First-principles data

Within DFT (r2SCAN), the (110) FrGaSSe surface [P-1] (film thickness 10.6 Å) is found to have an electron affinity (EA) of 2.21 eV.
Within DFT (r2SCAN), a neutral silver vacancy defect (Vac$_{Ag}$) in SrY$_2$Ag$_2$Al$_7$ [C2/m] (36 atoms per supercell) is found to have an average displacement of first-nearest-neighbor atoms away from the defect site of -0.023 Å and a largest displacement of a host atom of 0.099 Å.